r2SCAN+U+rVV10 predicts that rozenite (FeSO4·4H2O) (remark: the magnetic order is undecided) has a largest site-resolved magnetic moment of 3.51 Bohr magnetons, a μ_0M_s of 0.00 T and an energy gain of the FM state over the most stable alternative spin configuration of 0.0 meV per magnetic atom.
HSE gives Na2CoGaO4 (Pc) a largest site-resolved magnetic moment of 2.86 Bohr magnetons, a μ_0M_s of 0.00 T and an energy gain of the FM state over the most stable alternative spin configuration of -134 meV per magnetic atom.